compound & symmetry & functional & energy of formation [eV/atom] & observed \\
\hline
SrGa$_2$N$_2$ & R$\bar{3}$m & r2SCAN & -0.58 & - \\
Ba$_2$ZnTeO$_6$ & Fm$\bar{3}$m & HSEsol & -2.15 & - \\
CaPdPb & P$\bar{6}$2m & r2SCAN & -0.69 & - \\
ordered Ge$_{0.4375}$Si$_{0.5625}$ & P1 & HSE06 & 0.01 & - \\
CaHf$_3$N$_4$ & R$\bar{3}$m & r2SCAN & -1.86 & - \\
Na$_4$Cu$_3$FeO$_8$ & C2/m & r2SCAN+U & -1.28 & - \\
Y2Th & R-3m & r2SCAN & 0.01 & - \\
barium hexafluorozirconate & Cmme & r2SCAN+rVV10 & -4.20 & - \\
ZrPt & Cmcm & r2SCAN & -1.21 & formation enthalpy -190 kJ/mol \\
Sc$_2$InS & P6$_3$/mmc & r2SCAN & -1.33 & - \\
Hf$_5$Rh$_2$In$_4$ & Pbam & r2SCAN & -0.56 & - \\
tin diselenide & P2$_1$/c & HSE06+D3 & -0.34 & SnSe2 (P-3m1): formation enthalpy -124.7 kJ/mol (298 K) \\